formula  space group  theory  result
Ca3MgAu6Ge4  Imm2  DFT-r2SCAN  imaginary part of the interband dielectric function at 0.5 eV 43; imaginary part of the interband dielectric function at 0.75 eV 33; imaginary part of the interband dielectric function at 1 eV 26; imaginary part of the interband dielectric function at 1.25 eV 22; imaginary part of the interband dielectric function at 1.5 eV 21; imaginary part of the interband dielectric function at 2 eV 19
La2CoTi3O10  I-4m2  r2SCAN+U  ΔHf -3.25 eV atom⁻¹